Computed values

According to MACE-MPA-0+D3(BJ) (machine-learned potential), a neutral As vacancy defect in CuAu-ordered Al0.5Ga0.5As (32-atom host supercell, chemical potentials taken from the elemental phases) has an energy of formation of 3.06 eV.
According to r2SCAN, a neutral Na vacancy defect (site 3 of 4) in CuAuNa6O4 (space group #65) (48-atom host supercell, chemical potentials taken from the elemental phases) (remark: doubtful: it includes the strain energy of another functional's geometry) has an energy of formation of 2.73 eV.
At the SevenNet-l3i5 (machine-learned potential) level, a neutral Cl vacancy defect in NbS2Cl2 (space group #12) (30-atom host supercell, chemical potentials taken from the elemental phases) (remark: doubtful: it includes the strain energy of another functional's geometry) shows an energy of formation of 1.73 eV.
At the PET-MAD-S 1.6 (machine-learned potential) level, a neutral Cd vacancy (site 3 of 5) in Cd5SeTe4 (space group Cm) (30-atom cell, from the pure elements) shows an energy of formation of 2.96 eV.